DFT results

r²SCAN predicts that LiMgZrTaN4 (0 0 1) (C2, #5) has a surface energy σ of 1.42 J/m2.
r²SCAN predicts that Fe2RhAl2 (1 0 7) (I4/mmm, #139) has a surface energy σ of 2.19 J/m2.
r2SCAN+rVV10 predicts that the (111) surface of alpha′-P4Se3 (Pnma) has a surface energy σ of 0.16 J/m2.
r²SCAN gives W3GaSi5 (2 0 -1) (C2, #5) a surface energy σ of 2.07 J/m2.
r2SCAN+rVV10 gives Na2LuBiTe4 (01-18) (R-3m, #166) a surface energy σ of 0.42 J/m2.
r²SCAN gives Ni13Pd2 (0 1 0) (P-1, #2) a surface energy σ of 2.10 J/m2.
r²SCAN predicts that Ba2Sc2O5 (1 1 0) (Cmmm, #65) has a surface energy σ of 0.90 J/m2.
r²SCAN predicts that the (221) surface of BeSnAsP (Cc) has a surface energy σ of 0.94 J/m2.